{"formula": "reaction Rh(cod)(Cp)* → Rh(Cp)* + cod* on Rh(100)", "case": "cod: 1,5-cyclooctadiene", "xc": "RPBE//rev-vdW-DF2", "remark": "this method puts whole depositions too far uphill", "reaction energy at infinite separation of the adsorbed species [eV]": -0.95}
{"formula": "bare cubic TaN(100), distorted", "case": "reaction MoO2Cl* → MoO2* + Cl* (further dissociation; following MoO2Cl2 → MoO2Cl* + Cl*; the grafted Mo is bonded to one N and one Ta of the surface), in-plane supercell area 1.54 nm²", "xc": "RPBE//r²SCAN+rVV10", "remark": "not checked against measurements; its electronic state is in doubt; other bonds change too; the ideal slab's distortion is peculiar to this cell; the starting surface has a lower form", "reaction energy, E(products) − E(reactants) [eV]": -0.79}
{"formula": "reaction C6H6* → cyclo[CCHCHCHCHCH]* + H* on Mo/Si-terminated tetragonal MoSi2(110)", "xc": "optB88-vdW//rev-vdW-DF2", "remark": "not checked against measurements", "reaction energy at infinite separation of the adsorbed species [eV]": 0.31}
{"formula": "SiCl4* → SiCl3* + Cl* on Si-terminated NiSi2(111) with 13.0 Si/nm² preadsorbed", "case": "slab cell with a surface area of 1.15 nm²", "xc": "optB88-vdW//rev-vdW-DF2", "remark": "not checked against measurements; the surface itself rearranges", "reaction energy at infinite separation of the adsorbed species [eV]": -1.21}
{"formula": "elementary step SiI2N(C(CH3)(NCH3))(CH3)* → SiI2* + Me-amd* on Ni/Si-terminated NiSi(010), axis setting b < a < c", "case": "Me-amd: N,N'-dimethylacetamidinate", "xc": "RPBE//rev-vdW-DF2", "remark": "not checked against measurements", "reaction energy at infinite separation of the adsorbed species [eV]": -1.18}
{"formula": "reaction Ru(EtCp)* → Ru* + (EtCp)* on Al/Ru-terminated RuAl(110)", "xc": "r²SCAN+rVV10//rev-vdW-DF2", "remark": "this method puts whole depositions too far uphill; the slab's lower magnetic state isn't used", "reaction energy at infinite separation of the adsorbed species [eV]": 0.97}
{"formula": "CH2NH(ads) → CH2N(ads) + H(ads) on Al/Cu-terminated η2-CuAl(001) in the b < c < a axis setting", "xc": "rev-vdW-DF2", "remark": "not checked against measurements", "reaction energy at infinite separation of the adsorbed species [eV]": 0.57}
{"formula": "elementary step CHCHCH* → CHCHC* + H* on the Al/Cu-terminated θ-CuAl2(101) surface", "xc": "rev-vdW-DF2", "remark": "not checked against measurements; the surface itself rearranges", "reaction energy at infinite separation of the adsorbed species [eV]": 0.17}
{"formula": "bare Al(111)", "case": "reaction Cl* + AlMe2* → AlMe2Cl (ligand's removal by a reducing agent's fragment; following AlMe2Cl → AlMe2* + Cl*; the grafted Al is bonded to two Al of the surface), 1.10 nm² cell", "xc": "r²SCAN+rVV10", "remark": "not checked against measurements", "ΔE_rxn (separated products) [eV]": 0.47, "reaction energy with products still adsorbed [eV]": -0.45, "energy needed to release the adsorbed product into the gas phase [eV]": 0.92}
{"formula": "HCOOH(a) → HCOO(a) + H(a) on the Mo(321) surface with a preadsorbed bromine density of 6.3 atoms/nm²", "case": "slab cell with a surface area of 1.11 nm²", "xc": "rev-vdW-DF2", "remark": "not checked against measurements", "reaction energy at infinite separation of the adsorbed species [eV]": -1.05}
{"formula": "the reaction CH3OH* → CH2OH* + H* on Ir(111) precovered with 7.8 Cl per nm²", "case": "1.03 nm² cell", "xc": "optB88-vdW//rev-vdW-DF2", "remark": "not checked against measurements; the layer rearranges into a higher form than its reference, and a lower one may exist; the search may have missed a lower arrangement of the layer", "reaction energy at infinite separation of the adsorbed species [eV]": 0.55}
{"formula": "Ge(111), with one H on each top Ge atom", "case": "etch step (*Ge)GeF3 + F(g) → *Ge• + GeF4(g) (F• breaking the last Ge-Ge back bond), 1.25 nm² cell", "xc": "rev-vdW-DF2//r²SCAN+rVV10", "remark": "not checked against measurements", "overall reaction energy at the most favorable site found, separated reactants to separated products [eV]": -2.51}
{"formula": "α-quartz SiO2(0001) with 9.7 geminal OH groups per nm²", "case": "etch step (*O)SiF3 + HF(g) + NH3(g) → *OH + NH3(g) + SiF4(g) (HF breaking the last Si-O back bond, with NH3 as the proton's relay; once the site has reacted with 1 HF), 1.44 nm² slab cell", "xc": "ωB97M-V//r²SCAN+rVV10", "remark": "not checked against measurements", "reaction energy at infinite separation of both reactants and products [eV]": -0.17, "energy of reaction from the isolated reactants to the adsorbed products, without desorption [eV]": -1.31, "total desorption energy of both gaseous products [eV]": 1.14}
{"formula": "reaction Al(N(CH3)2)3* + Ni(tmeda)Cl2* → Al(N(CH3)2)3Cl* + Ni(tmeda)Cl* on Al-terminated Ni2Al3(10-11)", "case": "tmeda: tetramethylethylenediamine", "xc": "rev-vdW-DF2", "remark": "this method puts whole depositions too far uphill", "reaction energy at infinite separation of the adsorbed species [eV]": -0.25}
{"formula": "clean TiN(100)", "case": "etch step *NH2 + *NH → *N + NH3(g) (NH3 forming from NH2 and a neighbouring NH; once the site has reacted with 3 HBr), 1.16 nm² slab cell", "xc": "RPBE//r²SCAN+rVV10", "remark": "not checked against measurements; other bonds change too; the initial surface may have a lower form; the reference surface relaxed to a lower form", "ΔE to separated products, best site found [eV]": -0.65}
{"formula": "the reaction (Cp)* → CHCHCHCHCH* on Al-terminated NiAl(100)", "xc": "rev-vdW-DF2", "remark": "not checked against measurements", "reaction energy at infinite separation of the adsorbed species [eV]": 0.13}
{"formula": "Si(100)(2×1) with two F atoms per dimer (one on each Si)", "case": "etch step (*Si)2(*SiF)SiF → the surface without it + SiF2(g) (SiF2 leaving, with its neighbour's F; biaxially strained by +2%), A_cell = 1.23 nm²", "xc": "r²SCAN+rVV10", "remark": "not checked against measurements; for the first to leave a perfect terrace", "ΔE_rxn to the adsorbed (pre-desorption) products [eV]": 4.77}
{"formula": "P2O5-SiO2 glass with an atomic ratio Si:P of 8:1 (model composition Si32P4O74)", "case": "reaction P-O + HBr → P-Br + H-O of one molecule with one P-O bond, P–O scission at a site chosen as representative, 1.54 Å bond, target P bound to 4 O, leaving-group O shared by 1 P and 1 Si with a bridging angle of 157°", "xc": "r²SCAN+rVV10", "remark": "this method missed its lab check on reaction energies; the glass is a bond-switching model", "reaction energy ΔE referenced to the isolated molecule and the bare glass, negative if favorable [eV]": 1.08}
{"formula": "surface dissociation step PF2* + * → PF* + F* on Co/Si-terminated CoSi2(110)", "xc": "RPBE//rev-vdW-DF2", "remark": "not checked against measurements", "reaction energy at infinite separation of the adsorbed species [eV]": -0.52}
{"formula": "the reaction SiH2I2* → SiH2I* + I* on Si-terminated IrSi(011) (axes b < a < c) precovered with 4.4 PF3 per nm²", "case": "1.57 nm² cell", "xc": "r²SCAN+rVV10//rev-vdW-DF2", "remark": "not checked against measurements; an adsorbed state may be short-lived", "reaction energy at infinite separation of the adsorbed species [eV]": -0.49}
{"formula": "HfSi(210) surface step from SiH4* + I* to SiH3* + HI* (reaction on the Si-terminated slab, bulk cell b < c < a)", "xc": "RPBE//rev-vdW-DF2", "remark": "not checked against measurements", "reaction energy at infinite separation of the adsorbed species [eV]": 1.32}
{"formula": "conversion of adsorbed PtF6 and adsorbed zinc into adsorbed PtF5 and adsorbed ZnF on Pt(111)", "xc": "optB88-vdW//rev-vdW-DF2", "remark": "this method puts whole depositions too far uphill", "reaction energy at infinite separation of the adsorbed species [eV]": -1.43}
{"formula": "monoclinic HfO2(-111) with hydroxyl coverages of 2.3 OH/nm² (terminal) and 2.3 OH/nm² (bridging)", "case": "reaction O-H* + O-Zr(OH)3* → (O)2Zr(OH)2* + H2O (condensation; following O-H* + ZrCl4 → O-ZrCl3* + HCl and then O-ZrCl3* + H2O → O-ZrCl2(OH)* + HCl and then O-ZrCl2(OH)* + H2O → O-ZrCl(OH)2* + HCl and then O-ZrCl(OH)2* + H2O → O-Zr(OH)3* + HCl; the grafted Zr is bonded to two O and one OH of the surface), in-plane supercell area 1.31 nm²", "xc": "rev-vdW-DF2//r²SCAN+rVV10", "remark": "not checked against measurements", "ΔE_rxn (separated products) [eV]": 1.93, "ΔE_rxn (separated products, best site found) [eV]": 1.65, "reaction energy with products still adsorbed [eV]": 0.78, "energy needed to release the adsorbed product into the gas phase [eV]": 1.16}
{"formula": "elementary step SiH2Cl2(ads) → SiHCl2(ads) + H(ads) on CsCl-structured RuSi(110) terminated by both Ru and Si, at a trimethylenemethane precoverage of 2.1 nm⁻²", "case": "0.97 nm² cell, tmm: trimethylenemethane", "xc": "r²SCAN+rVV10//rev-vdW-DF2", "remark": "not checked against measurements; the surface itself rearranges; the layer rearranges into a higher form than its reference, and a lower one may exist; an adsorbed state may be short-lived; it may split as it lands", "reaction energy at infinite separation of the adsorbed species [eV]": -0.56}
{"formula": "conversion of adsorbed Co(CH2CHCH2)(CO)3 and adsorbed hydrogen into adsorbed Co(CO)3 and adsorbed CH3CHCH2 on Co(0001)", "xc": "RPBE//rev-vdW-DF2", "remark": "this method puts whole depositions too far uphill; a ligand is bound by another atom than usual", "reaction energy at infinite separation of the adsorbed species [eV]": -0.39}
{"formula": "dissociation of adsorbed SiH2Cl2 into adsorbed SiHCl2 and H on Co/Si-terminated CoSi(100) with 8.5 preadsorbed Cl atoms per nm²", "case": "slab cell with a surface area of 1.17 nm²", "xc": "RPBE//rev-vdW-DF2", "remark": "not checked against measurements; the surface itself rearranges; it may split as it lands", "reaction energy at infinite separation of the adsorbed species [eV]": 1.93}
{"formula": "the reaction MoF5* + SiH3* → MoF4* + SiH3F* on Si-terminated Mo5Si3(110)", "xc": "optB88-vdW//rev-vdW-DF2", "remark": "this method puts whole depositions too far uphill", "reaction energy at infinite separation of the adsorbed species [eV]": 0.02}
{"formula": "SiH3Cl* → SiH2Cl* + H* on Si-terminated NbSi2(10-12) with 13.7 Si/nm² preadsorbed", "case": "slab cell with a surface area of 1.53 nm²", "xc": "RPBE//rev-vdW-DF2", "remark": "not checked against measurements; the surface itself rearranges; the layer has a lower arrangement that the search missed", "reaction energy at infinite separation of the adsorbed species [eV]": -1.00}
{"formula": "amorphous-phase Si4O5N2", "case": "reaction Si-O + HCl → Si-Cl + H-O of one molecule with one Si-O bond, attack on Si bonded to 2 O and 2 N, cleaving one typical 1.61 Å bond to O that bridges 2 Si at 167°", "xc": "r²SCAN+rVV10", "remark": "this method missed its lab check on reaction energies; a learned potential made the glass", "reaction energy ΔE referenced to the isolated molecule and the bare glass, negative if favorable [eV]": 1.13}
{"formula": "hydroxylated monoclinic ZrO2(-111), with 4.5 bridging OH per nm²", "case": "reaction O-H* + (O)2Zr(NEtMe)2* → (O)3Zr(NEtMe)* + HNEtMe (later ligand exchange; following O-H* + Zr(NEtMe)4 → O-Zr(NEtMe)3* + HNEtMe and then O-H* + O-Zr(NEtMe)3* → (O)2Zr(NEtMe)2* + HNEtMe; the grafted Zr is bonded to four O of the surface), 1.33 nm² cell", "xc": "r²SCAN+rVV10", "remark": "not checked against measurements; may be largely strain; the initial surface has a lower form", "reaction energy to the separated products [eV]": 1.47, "ΔE_rxn to the adsorbed products, prior to product desorption [eV]": -0.06}
{"formula": "amorphous-phase LaAlO3", "case": "reaction La-O + H2 → La-H + H-O of one molecule with one La-O bond, one La–O bond (2.79 Å, chosen for a low saddle-point energy), La under attack 6-fold coordinated by O, leaving O 4-fold by La at 87°, 127° and 130° to the bond", "xc": "PBE0-D3(BJ) on r²SCAN+rVV10 geometries", "remark": "the same calculation in r2SCAN+rVV10 missed its lab check on reaction energies; a learned potential made the glass; other bonds change too; the search is unsure in glasses with a metal; the attacked bond doesn't fully break", "reaction energy ΔE referenced to the isolated molecule and the bare glass, negative if favorable [eV]": -0.19}
{"formula": "β-Si3N4(0001) with surface group densities of 6.0 nm⁻² for NH2 and 6.0 nm⁻² for NH", "case": "etch step (*N)2(*NH)Ge(NH2) + HCl(g) → (*N)2(*NH)GeCl + NH3(g) (HCl replacing NH2; Ge in place of the reacting Si atom), A_cell = 1.50 nm²", "xc": "RPBE//r²SCAN+rVV10", "remark": "not checked against measurements", "energy of reaction for infinitely separated reactants and products [eV]": -0.69, "ΔE_rxn from isolated reactants to adsorbed products (before desorption) [eV]": -0.71, "energy required to desorb the volatile reaction product [eV]": 0.01}